DD-r²SCANH with spin-orbit coupling predicts that rhombohedral Ba₃Mo₂O₉ (R-3c, no. 167) has a computed band-gap energy of 5.1 eV.
HSE predicts that cubic Li₃NbS₄ (P-43m, no. 215) has a formation energy per atom of -1.3 eV atom⁻¹.
Ziman's formula (on r²SCAN's electron-phonon coupling, with PBEsol's spin-orbit correction) gives hexagonal LuMgAg (P-62m, no. 189) a phonon-limited TCR at 300 K (r2SCAN, including any SOC correction) of 0.347 % per K.
r²SCAN predicts that cubic Sc₂InAl (Fm-3m, no. 225) has a formation energy per atom of -0.5 eV atom⁻¹.
r²SCAN predicts that SrSb3O6 (R-3) has a D_calc of 6.03 g/cm3, a decomposition energy (negative if stable) of 265 meV/atom, an E_coh of 4.26 eV atom⁻¹ and a D(EF) of 0.22 per eV per atom.
r²SCAN predicts that tetragonal NpRu₂Si₂ (I4/mmm, no. 139) has a formation energy per atom of -0.9 eV atom⁻¹.
r²SCAN predicts that HfIrSn (P-62m) has a formation energy per atom of -0.8 eV atom⁻¹.
AMSET without the carriers' screening of phonons (r²SCAN's bands fitted to HSE06's, with spin-orbit coupling) gives monoclinic Sr₂SiS₄ (P2₁, no. 4) (temperature: 600, bands: hse06, carriers: holes, doping: 19) an AMSET-predicted Seebeck coefficient α at nh = 10¹⁹ cm⁻³ and T = 600 K of 484 μV K⁻¹, a maximum p-type power factor at 600 K from AMSET of 2.1 μW/(cm K²), a maximum p-type power factor along the best axis at 600 K from AMSET of 6.0 μW/(cm K²), an AMSET peak σS² along the most favorable axis divided by σS² along the least favorable axis at equal p-type doping and 600 K of 29.7 and a dimensionless figure of merit at 600 K, optimized over hole concentration, for an assumed phonon thermal conductivity of 0.12.
r²SCAN gives monoclinic Tl₂PbZrSe₄ (C2/c, no. 15) a D_calc of 7.38 g/cm3, a decomposition energy (negative if stable) of -9 meV/atom and an E_coh of 3.83 eV atom⁻¹.
r²SCAN gives a (001)-oriented surface of orthorhombic La₂Au₃In₅ (Cmc2₁, no. 36) a specific surface energy of 0.9 J/m^2.
r²SCAN predicts that hexagonal Lu₅Pb₃ (P6₃/mcm, no. 193) has a shear elastic modulus of 46 GPa and a modulus of elasticity of 113 GPa.
HSE gives triclinic NaPdF₃ (P-1, no. 2) a formation energy per atom of -2.0 eV atom⁻¹.